Simulation summary

compound  case  method  remark  Hf 4f7/2 binding energy (referenced to the vacuum level of the adsorbate-free surface, calibrated to one measured line) [eV]
clean monoclinic HfO₂(1̄11) surface  surface Hf atom (bonded to 6 O, and to F of the adsorbate; 1.3 Å below the adsorbate-free surface's top heavy atom; one of 2 alike) beside intact adsorbed WF6, adsorbed at an areal density of 0.76/nm²  HSE06 ΔSCF on r2SCAN+rVV10 geometries  its lab check passed, but had no case like this; its calibration, in a metal, may not carry over; at best metastable, as a reacted form is lower; less sure for a transition metal in a compound  21.72